Computed values

When germanium on the silicon site (Ge_Si) in SiO2 in C2/c (1-in-12 replacement) is calculated with r²SCAN (remark: doubtful), the energy of substitution is 4.00 eV.
When a neutral Ge vacancy (next to 4 Ge) in PbGe3 in P-4m2 (32-atom cell) is calculated with r²SCAN, the mean density of states in a window of roughly ±0.4 eV centred on EF is 0.331 states/eV per atom.
We ran rev-vdW-DF2 on a sheet of TiPtSe2Te2 in Pm (1 layer) (remark: doubtful) and found that its electron work function is 5.10 eV.
When the Ti2CrSi6 (001) surface in C222 (6.4 Å thick) is calculated with PBEsol (remark: doubtful), the electron work function is 3.44 eV.
When geikielite (MgTiO3) is calculated with LDA, the calculated bandgap is 3.65 eV. In experiments on it, the band gap is 3.7 eV (geikielite).
We ran r²SCAN on InGa3AlP2As3 in Cm and found that its direction-averaged hole mass mh (harmonic mean) is 0.195 m0 and its enthalpy of mixing ΔH_mix from the Cm end members In4AlP2As3 and Ga4AlP2As3 is 7.666 meV atom⁻¹.
When the (110) surface of CoSi2 in P4/mmm (3.8 Å film) is calculated with PBEsol, the mean nearest-neighbour distance is 2.283 Å, the z_max − z_min of the slab's atomic positions is 1.988 Å and the closest atom–atom distance is 2.283 Å.
We ran PBE on the Fe2GaN3 (010) surface in Imm2 (4.7 Å thick) (remark: doubtful) and found that its surface formation energy is 1.26 J/m2.
When the WGeSi (110) surface in I4mm (11.6 Å thick) is calculated with PBE, the mean nearest-neighbour distance is 2.567 Å, the z_max − z_min of the slab's atomic positions is 9.716 Å and the closest atom–atom distance is 2.496 Å.
When neutral antisite selenium on the tungsten sublattice (Se_W) (next to 3 S and 3 Se) in W2S3Se in P3m1 (24 atoms per supercell) is calculated with rev-vdW-DF2, the calculated widest band gap in the vicinity of the Fermi level is 0.493 eV and the calculated energy of the lowest unoccupied state relative to the highest occupied state is 0.000 eV.
When arsenic on the tellurium site (As_Te) (next to 4 Bi and 2 Sb) in BiSbTe3 in Immm (16.7% As doping) is calculated with PBE, the length of lattice vector a is 4.290 Å, the unit cell dimension b is 6.361 Å, the cell length c is 24.02 Å, the average distance from the dopant site to its 6 nearest neighbors is 3.121 Å and the ΔV/V (per-atom volumes) is -1.186 %.
When GaSc3B2N6 in Cm is calculated with vdW-DF-cx, the electron effective mass m* is 1.55 m0.
We ran HSE06 on TiO2 in P3121 and found that its calculated bandgap is 5.06 eV. In the lab, TiO2 (phase not stated) shows a band gap of 3.0 eV (bulk).
We ran PBE+D4 on a neutral hydrogen interstitial (H_i) in trigonal Se (27 atoms per supercell) (remark: doubtful) and found that its total magnetization of the cell is 0.333 μB and its largest single-site spin moment (m_max) is 0.090 μB.
We ran LDA on the WZ InAs (10-10) surface (14.9 Å thick) and found that its EA is 4.58 eV. Measurements on InAs (F-43m) find an electron affinity of 4.9 eV (300 K).
When CsRbB2C14 in Imm2 is calculated with PBEsol, the volume per atom is 14.2 Å³ per atom.
When lead on the thallium site (Pb_Tl) (next to 6 Br) in Tl3ClBr2 in P-6m2 (-2.4% biaxial strain in the (0001) plane (indexed on the ordered cell), 1 in 12) is calculated with AM05, the calculated widest band gap in the vicinity of the Fermi level is 2.089 eV and the calculated energy of the lowest unoccupied state relative to the highest occupied state is 0.000 eV.
We ran PBEsol on Co3NiSi8 in Cmmm and found that its length of lattice vector a is 7.515 Å, its unit cell dimension b is 10.65 Å and its cell length c is 3.762 Å.
When the (001) surface of RuAl in P213 (7.1 Å film) is calculated with PBEsol (remark: doubtful: it includes the strain energy of another functional's geometry), the surface formation energy is 2.50 J/m2.
When the rock-salt PbSe (001) surface in Fm-3m (15.5 Å thick) is calculated with PW91 (remark: doubtful: it includes the strain energy of another functional's geometry), the surface formation energy is 0.20 J/m2.
We ran r²SCAN on bcc Ta and found that its mean density of states in a window of roughly ±0.2 eV centred on EF is 1.275 states/eV per atom and its Fermi-surface average of vF is 6.073 10⁵ m/s.
When the GeSc2SeTe3 (010) surface in Imm2 (8.7 Å thick) is calculated with PBEsol, the surface formation energy is 0.39 J/m2.
We ran PBEsol on neutral antisite indium on the arsenic sublattice (In_As) (next to 1 Ga and 3 In) in CuPt-ordered InGaAs2 in R3m (28-atom supercell, referenced to the pure elements) and found that its formation enthalpy is 2.35 eV.
When the fcc Cu (110) surface (8.8 Å thick) is calculated with WC (remark: doubtful: it includes the strain energy of another functional's geometry), the surface formation energy is 1.84 J/m2. When Cu (fcc, Fm-3m) is measured, the mean surface energy is 1.7 J/m².
When P substituting for Si (site 1 of 2) in TiSi2TaC4 in P3m1 (25% P) is calculated with PBE, the mean density of states in a window of roughly ±0.4 eV centred on EF is 0.361 states/eV per atom.
We ran PBE on Cu2O in Pn-3m and found that its length of lattice vector a is 4.309 Å. Measurements on it find a = 4.26 Å (cubic).
When the Ir4ZnAlB4 (110) surface in C2/m (5.7 Å thick) is calculated with PBE (remark: doubtful: it includes the strain energy of another functional's geometry), the surface formation energy is 2.38 J/m2.
We ran PBEsol on LaRhSn in P-62m and found that its volume per atom is 22.3 Å³ per atom.
When the bcc In (111) surface (14.3 Å thick) is calculated with PBE (remark: doubtful), the surface formation energy is 0.30 J/m2. Measurements on In (I4/mmm) find a mean surface energy of 0.63 J/m² (generally measured just below melting point).
We ran PBE on the omega-Ti (10-10) surface (18.5 Å thick) and found that its electron work function is 3.48 eV. When Ti (P63/mmc) is measured, the work function is 4.17 eV (photoelectric).
We ran rev-vdW-DF2 on AuZn in P63/mmc and found that its mean density of states in a window of roughly ±0.2 eV centred on EF is 0.250 states/eV per atom and its Fermi-surface average of vF is 10.74 10⁵ m/s.
When chalcopyrite Ga2PAs is calculated with r²SCAN (remark: doubtful: it includes the strain energy of another functional's geometry), the formation enthalpy is -0.49 eV per atom.